Crystal  System  Method  Remark  Mean Bader charge of added S bonded to 3 Hf [e]  Mean S-Hf bond length for added S bonded to 3 Hf [Å]
surface obtained from bare monoclinic HfO2(-111) by removing 6.9 O per nm² and filling the vacated sites with S  surface unit cell of 1.31 nm²  r2SCAN+rVV10  a rebuilt layer, which a real surface needn't reach  -1.17  2.594